Formula	Method	Remark	Result
amorphous S0.49As0.22In0.17Se0.12	r2SCAN+rVV10	a learned potential made the glass	volumetric mass density 3.928 g/cm3; Young's modulus (Y) 25.8 GPa; average CN 3.03; average distance between bonded atoms 2.473 Å; formation energy per atom -0.286 eV per atom
amorphous Sn0.79Al0.16W0.05Ox	r2SCAN+rVV10	a learned potential made the glass	volumetric mass density 6.244 g/cm3; Young's modulus (Y) 124 GPa; average cation coordination 5.70; average distance between bonded atoms 2.028 Å; formation energy per atom -1.95 eV per atom
amorphous Si0.5Ca0.31Na0.1Mg0.09O1.45	r2SCAN+rVV10	a learned potential made the glass	volumetric mass density 2.735 g/cm3; Young's modulus (Y) 73.6 GPa; average cation coordination 4.91; average distance between bonded atoms 2.050 Å; formation energy per atom -3.09 eV per atom
amorphous Si36Mg25Y24La15 oxide	a learned potential	-	volumetric mass density 4.049 g/cm3; atomic density (N) 74.84 atoms/nm³; mean coordination of the cations 5.384
amorphous Al0.93Si0.07Ox	r2SCAN+rVV10	a learned potential made the glass	volumetric mass density 3.184 g/cm3; Young's modulus (Y) 160 GPa; average cation coordination 4.60; average distance between bonded atoms 1.805 Å; formation energy per atom -3.21 eV per atom
amorphous Zn0.69Al0.19In0.12O1.16	r2SCAN+rVV10	a learned potential made the glass	volumetric mass density 5.208 g/cm3; Young's modulus (Y) 101 GPa; average cation coordination 4.32; average distance between bonded atoms 1.972 Å; formation energy per atom -1.94 eV per atom
amorphous In50Zn23Ga20Ge7 oxide	r2SCAN+rVV10	a learned potential made the glass	volumetric mass density 6.049 g/cm3; Young's modulus (Y) 100 GPa; average cation coordination 4.96; average distance between bonded atoms 2.050 Å; formation energy per atom -1.77 eV per atom
amorphous Te0.38Ge0.31S0.31	r2SCAN+rVV10	a learned potential made the glass	volumetric mass density 4.320 g/cm3; Young's modulus (Y) 19.8 GPa; average CN 2.65; average distance between bonded atoms 2.460 Å; formation energy per atom -0.102 eV per atom